First-principles data

[PBE0-D3(BJ)//ωB97X-D3(BJ)] CH2⁻ + H dissociation channel of electron attachment to an isolated CH3 molecule (remark: not checked against measurements): 0 K thermochemical limit for the reaction = 4.08 eV
[r2SCAN on r2SCAN+rVV10 geometries] hydrogenated amorphous silicon carbide (SiC:H) with 42% H (modelled as Si40C44H60), reaction Si-H + H2 → Si-H + H2 of one molecule with one Si-H bond, lowest found in a search over such bonds (remark: the same calculation in r2SCAN+rVV10 missed its lab check on reaction energies; the glass is a bond-switching model; an exchange, so it measures only a rearrangement of the glass): energy of reaction (referenced to the free gas and pristine glass, with the byproduct desorbed to the gas phase, negative when favorable) = 0.00 eV
[r2SCAN with HSE06 band edges] 4H-SiC (P63mc), Be on Si's site, on the 2b site with 4 C neighbours at a mean 1.89 Å, with the pure elements as reservoirs (remark: a lower state may be missing; not checked against measurements): formation energy (E_F = E_g/2) = 2.76 eV, stable charge state q at midgap E_F = -2 e
[rev-vdW-DF2//r2SCAN+rVV10] amorphous Al2O3 (7.2 OH/nm²), etch step *Al + *OH + HCl(g) → *Al-Cl + H2O(g) (HCl turning OH into H2O), 1.11 nm² cell (remark: not checked against measurements; one patch of a glass that a learned potential made; other bonds change too; the surface is metastable, as it has a lower form): adsorption energy before reaction (negative if bound) = -0.44 eV